amorphous InGaZnO₄ cooled from the melt at 3 K/ps, O atom (bonded to 1 In, 1 Ga and 1 Zn; 3.83 Å from the defect) at an O vacancy holding one H (charge -1; as H on metal; the missing O was bonded to 1 In, 1 Ga and 2 Zn; nearest metals Ga at 1.2 Å, Ga at 1.7 Å, Ga at 2.8 Å, Zn at 3.0 Å and In at 3.3 Å) by LAK on r2SCAN geometries (remark: such values missed their lab check; a learned potential made the glass; it may ionize in a larger cell; metals trap two of the electrons, and in HSE06 such forms are almost never as stable as charge +1) → quadrupole coupling C_Q of ¹⁷O 4.59 MHz